First-principles data

Within HSE06 ΔSCF on r2SCAN+rVV10 geometries, a surface Hf atom (bonded to 6 O, and to F of the adsorbate; 0.8 Å below the adsorbate-free surface's top heavy atom) beside the adsorbed product of the step MoF6 → MoF5* + F* on bare (-111) surface of monoclinic HfO2 (surface concentration Γ = 0.76 nm⁻²) (remark: its lab check passed, but had no case like this; its calibration, in a metal, may not carry over; the product may have lower forms; less sure for a transition metal in a compound) is found to have a core-level Hf 4f7/2 binding energy (from the vacuum level of the adsorbate-free surface, calibrated to one measured line) of 21.68 eV.